Compound & Case & Theory & Remark & Surface stress f along the 5.08 Å cell axis (f > 0 for tension) [N/m] & in-plane surface stress normal to the 5.08 Å lattice vector (positive = tensile) [N/m] & Shear surface stress abs(f$_{12}$) (axis 1 along the 5.08 Å lattice vector) [N/m] \\
\hline
freestanding ZrO$_{2}$ membrane with (001) faces and 6 cation layers, derived from the tetragonal P42/nmc polymorph & indexed on a 3.6 × 3.6 × 5.2 Å cell, with 1 × (O replaced by 2 Cl) on each face per 26 Å² cell & r2SCAN+rVV10 & not checked against measurements; it may have no barrier to the lower form; only metastable & -4.82 & -4.85 & 1.10 \\